Q: What does r2SCAN give for tetragonal RuMgSb [#129]?
A: The shear elastic modulus is 43.2 GPa, the tensile modulus is 113 GPa, the Poisson coefficient is 0.31, the crystallographic density D_x is 7.00 g/cm^3, the K is 96.6 GPa and the A^U is 1.6.

Q: What does r2SCAN with spin–orbit coupling give for Rb2Ni3Te4 [Fmmm]?
A: The valence-band spin splitting Δ_v is 0.00 meV, the spin-splitting coefficient α_VB is 0.00 eV Å, the spin splitting Δ_CB is 0.00 meV and the spin-splitting strength α in the conduction band is 0.00 eV Å.

Task: estimate the r2SCAN result for tetragonal AlCu4 [#87].
Answer: density of states at the Fermi level 0.28 per eV per atom

Task: estimate the r2SCAN result for orthorhombic Pd8Ge2As [#71].
Answer: mean net atomic charge of Pd from Bader analysis -0.14 e, mean net atomic charge of Ge from Bader analysis 0.47 e and mean net atomic charge of As from Bader analysis 0.18 e

Q: What does r2SCAN give for tetragonal ScCuRa2O4 [#123]?
A: The average Bader volume of Ra is 27.6 Å^3, the average Bader volume of Cu is 21.4 Å^3, the average Bader volume of Sc is 8.3 Å^3 and the average Bader volume of O is 14.0 Å^3.

Q: What does r2SCAN give for tetragonal Sn2CuPdSr [#119]?
A: The energy width ΔE of the hyperbolic window is 0.00 eV and the avg. Im ε_inter for λ from 800 to 2500 nm is 15.

Q: What does r2SCAN give for CaBi2PdO6 [R3]?
A: The hole effective mass in the ab plane is 2.8 mₑ and the hole mass parallel to the c-axis is 1.6 mₑ.

Q: What does r2SCAN with spin–orbit coupling give for trigonal VHgAsO6 [#149]?
A: The valence-band spin splitting Δ_v is 10 meV and the spin splitting Δ_CB is 0.00 meV.

Q: What does r2SCAN give for orthorhombic Cu2BaSi2 [#63]?
A: The barium 5d density of states at the Fermi energy per eV per barium atom is 0.42, the copper 3d density of states at the Fermi energy per eV per copper atom is 0.13 and the silicon 3p density of states at the Fermi energy per eV per silicon atom is 0.51.

Task: estimate the r2SCAN result for tetragonal PdRh2Cr [#123].
Answer: CIE 1976 lightness 87, CIELAB a* 1, yellowness (b*) 3 and CIELAB chroma C* 3

Q: What does r2SCAN give for Li2MnInS4 [P2/m]?
A: The In quadrupolar coupling constant C_Q (absolute value) is 23.4 MHz and the highest-frequency In NQR line is 3.89 MHz.

Q: What does r2SCAN give for tetragonal MgBi2O4 [#135]?
A: The bandgap (r2SCAN, SOC not included) is 2.79 eV.

Task: estimate the r2SCAN+rVV10 result for rhombohedral In2NaRbI6 [#146].
Answer: centroid of the occupied I 5p PDOS (E_VBM = 0) -2.14 eV

Task: estimate the r2SCAN+U result for ScCr2VO6 [R3].
Answer: bulk elastic modulus 217 GPa

Task: estimate the r2SCAN+rVV10 result for RbK2NaBr4 [Cmcm].
Answer: d_NN(Na–Br) 2.76 Å, d_NN(K–Br) 3.18 Å and d_NN(Rb–Br) 3.50 Å

Q: What does r2SCAN give for La2MgAu3Zn4 [P-4m2]?
A: The density of states at the Fermi level with spin-orbit coupling is 0.60 per eV per atom.